{"formula": "double perovskite Sr2MgMoO6 (001)", "sg": "I4/m, #87", "case": "Sr2O2-terminated, with MgMoO4 beneath and, on the other side, MgMoO4-terminated, with Sr2O2 beneath", "xc": "r²SCAN", "surface energy averaged over both terminations [J/m^2]": 1.24, "filled surface-state level above Ev [eV]": 0.76, "mean direction-averaged surface stress (tensile positive) [N/m]": 1.5}
{"formula": "GeSeTe (Te fraction 0.375)", "sg": "Pnma, #62", "case": "randomly substituted solid solution", "xc": "r2SCAN+rVV10", "remark": "The semilocal gap was 0.10 eV narrower at other k-points than at the end members' valleys, so the gap is too wide by about that", "heat of formation [eV per atom]": -0.13}
{"formula": "gallium aluminum oxide (GaAlO3)", "sg": "Pna2_1, #33", "case": "(010) face, terminated by a half layer of O, with a half layer of O, Al, Ga2AlO3, O, O, Ga2AlO3, Al and 2 O beneath, from the bulk band edges", "xc": "r²SCAN", "ionization energy [eV]": 8.15}
{"formula": "Pd2Te3", "sg": "R-3m", "xc": "r2SCAN+rVV10", "heat of formation [eV per atom]": -0.31}